Calculations on Gd8O8Br3 (No. 12) with r²SCAN+rVV10 yield a calculated minimum direct energy gap of 0.31 eV. With HSE06, we obtain for CdPoO3 (No. 198) a calculated minimum direct energy gap of 3.80 eV. With r²SCAN+U, we obtain for SrLaCuFeO5 (No. 25) a calculated minimum direct energy gap of 1.17 eV. With r²SCAN+U, we obtain for Sr2CoSbO6 (No. 12) a calculated minimum direct energy gap of 1.60 eV. With HSE06, we obtain for NaP2N4H (P1) a calculated minimum direct energy gap of 6.50 eV and a ρ of 2.80 g cm⁻³. With r2SCAN, we obtain for Fe3Br2Cl6 (P1) a calculated minimum direct energy gap of 1.03 eV. Calculations on K3MnO3I (No. 176) with r2SCAN yield a calculated minimum direct energy gap of 3.08 eV. When CdSe (P63mc) is measured, the band gap is 1.74 eV (300 K) and the density is 5.66 g/cm³ (cadmoselite, wurtzite type, X-ray density). With HSEsol, we obtain for cadmoselite (cadmium selenide) a calculated minimum direct energy gap of 1.48 eV, a ρ of 5.68 g cm⁻³ and an energy relative to competing phases of -396 meV atom⁻¹. Calculations on LiAl3Sb2Te2 (F-43m) with HSE06 yield a calculated minimum direct energy gap of 1.32 eV. Calculations on LiMg2AlTe4 (No. 82) with HSEsol yield a calculated minimum direct energy gap of 3.03 eV and a ρ of 3.97 g cm⁻³. With HSE06, we obtain for MoO(OH) (No. 31) a calculated minimum direct energy gap of 2.38 eV. Calculations on Li4GeO3(O2) (No. 12) with HSE06 yield a calculated minimum direct energy gap of 4.35 eV. Calculations on LiCu3ZrS4 (No. 215) with r2SCAN yield a calculated minimum direct energy gap of 2.22 eV. With HSE06, we obtain for KErS2 (No. 166) (remark: 4f levels left out) a calculated minimum direct energy gap of 4.08 eV. With r²SCAN+U, we obtain for Ag2MnV2O8 (No. 1) a calculated minimum direct energy gap of 1.11 eV. Calculations on BiHgO2Cl (No. 62) with HSE06 yield a calculated minimum direct energy gap of 2.55 eV.